gaseous AlCl2(iPr-amd), name: dichloro(N,N'-diisopropylacetamidinato)aluminium; ωB97M-V//ωB97X-D3(BJ); E(cation//cation) − E(cation//neutral): -0.29 eV
gaseous NbF5(py), name: pentafluoro(pyridine)niobium; ωB97M-V//ωB97X-D3(BJ); E(cation//cation) − E(cation//neutral): -0.33 eV; E(anion, optimized) − E(anion, neutral geometry): -0.52 eV
gaseous TaF4(NiPr2), name: (diisopropylamido)tetrafluorotantalum; ωB97M-V//ωB97X-D3(BJ) (remark: the ion is at best metastable); E(cation//cation) − E(cation//neutral): -1.07 eV
gaseous MgH(NiPr2), name: (diisopropylamido)hydridomagnesium; ωB97M-V//ωB97X-D3(BJ); E(cation//cation) − E(cation//neutral): -0.26 eV